First-principles data

B2 zirconium cobalt (transition: Curie) was studied in DFT (r2SCAN), where its magnetic energy difference E_disordered − E_ordered equals 95 meV per spin, its retention of local moment size upon spin disordering equals 100 % and its change in pressure from ordered to disordered local moments equals -0.6 GPa.
Within DFT (r2SCAN), monoclinic Al2Fe3Ge (space group No. 12) (transition: Néel) is found to have a magnetic energy difference E_disordered − E_ordered of 97 meV per spin, a retention of local moment size upon spin disordering of 90 % and a change in pressure from ordered to disordered local moments of -2.0 GPa.